Task: estimate the GGA-PBEsol result for a N dopant on an O site (NO) (site 4 of 4) in hexagonal Cu2InAlO4 (P-6m2, hexagonal) (12.5% N).
Answer: a-axis lattice constant 3.082 Å, c lattice constant 23.10 Å, ⟨dNN⟩ (dopant site, 4-fold coordination) 1.958 Å and ΔV/V (per-atom volumes) 0.976 %